Calculated properties

DFT (r2SCAN) gives YLa3S4 in Cmmm, orthorhombic an imaginary part of the interband dielectric function at 0.5 eV of 18, an imaginary part of the interband dielectric function at 0.75 eV of 6.6, an imaginary part of the interband dielectric function at 1 eV of 3.5, an imaginary part of the interband dielectric function at 1.25 eV of 2.2, an imaginary part of the interband dielectric function at 1.5 eV of 1.8 and an imaginary part of the interband dielectric function at 2 eV of 1.9.